Calculated properties

crystal	space group	case	theory	remark	binding energy Eb of the defect pair (negative for attraction) [eV]
As1 B24 C5	Cm	two solute atoms far from each other	vdW-DF3-opt1	doubtful: it includes the strain energy of another functional's geometry	-0.415
Ti4Ag2Al9Fe	Cm	far pair	rMS-RPBEl	doubtful: it includes the strain energy of another functional's geometry	0.387